Calculated properties

formula  space group  system  theory  remark  formation energy [eV]
MoCo5PtAl  Amm2, #38  neutral cobalt vacancy (site 3 of 3), 32-atom host supercell, chemical potentials taken from the elemental phases  PBEsol  -  1.65
Fr2GeAs2  C2/c, #15  neutral interstitial germanium, 30-atom host supercell, chemical potentials taken from the elemental phases  r2SCAN  -  1.81
Ba2MgAg3Zn4  P-4m2, #115  neutral interstitial silver, 30-atom host supercell, chemical potentials taken from the elemental phases  PBEsol  -  0.61
HgZnSeTe  R3m, #160  neutral mercury vacancy (next to 3 Se and 1 Te), 32-atom host supercell, chemical potentials taken from the elemental phases  r²SCAN+SOC  doubtful: it includes the strain energy of another functional's geometry  1.91
Tl2ZnSiTe4  I-42m, #121  neutral thallium vacancy, 32-atom host supercell, chemical potentials taken from the elemental phases  r²SCAN+SOC  -  1.08
ordered InP0.5As0.5  Cm, #8  neutral indium vacancy (site 2 of 8), 32-atom host supercell, chemical potentials taken from the elemental phases  HSE06  doubtful: it includes the strain energy of another functional's geometry  5.13
Cu2SiSe3  Imm2, #44  neutral argon at an interstitial site, 30-atom host supercell, chemical potentials taken from the elemental phases  HSE06  doubtful: it includes the strain energy of another functional's geometry  4.01
CaLaNi4In2  Pmm2, #25  neutral lanthanum vacancy, 32-atom host supercell, chemical potentials taken from the elemental phases  r2SCAN  -  3.12
TiWSi  Pnma, #62  neutral silicon vacancy, 24-atom host supercell, chemical potentials taken from the elemental phases  r²SCAN-L  doubtful: it includes the strain energy of another functional's geometry  3.37
TaMo15  Pm-3m, #221  neutral tantalum-on-molybdenum antisite defect (site 1 of 4), 32-atom host supercell, Ta-rich regime  PET-MAD-S 1.6 (machine-learned potential)  -  -0.51
ordered Ta0.75Nb0.25P  Imm2, #44  neutral phosphorus vacancy (next to 2 Nb and 4 Ta), 32-atom host supercell, chemical potentials taken from the elemental phases  PBEsol  -  4.48
Fe4PtPd3  Pmma  neutral Pd vacancy (site 2 of 3), 32-atom cell, from the pure elements  r2SCAN  -  2.01